When a Hf–Sc defect pair (Hf_{Al}–Sc_{Al}) in AlN (aluminum nitride) (charge -1, spin 1, about Cs symmetry, nucleus: N with 3 Al at 1.86 to 1.87 Å, 1 Sc at 2.13 Å and 1 Hf at 2.79 Å, 2.79 Å from the atom with the most spin) is calculated with HSE06, the principal component of A(¹⁴N) with the smallest absolute value is 0.23 MHz, the ¹⁴N principal hyperfine coupling constant (middle by magnitude) is 1.69 MHz, the ¹⁴N HFC tensor principal value of greatest magnitude is 2.51 MHz and the core-polarization contribution to the ¹⁴N isotropic hyperfine coupling constant is -0.41 MHz.
When N on B's site in h-BN (P63/mmc) (at the measured lattice, charge +1, spin 1/2, about D3h symmetry, nucleus: N with 1 N at 1.38 Å and 2 B at 1.48 Å, 1.38 Å from the atom with the most spin, mean of 3 alike) is calculated with HSE06, the principal component of A(¹⁴N) with the smallest absolute value is -5.30 MHz, the ¹⁴N principal hyperfine coupling constant (middle by magnitude) is -5.61 MHz, the ¹⁴N HFC tensor principal value of greatest magnitude is 15.2 MHz and the core-polarization contribution to the ¹⁴N isotropic hyperfine coupling constant is -5.85 MHz.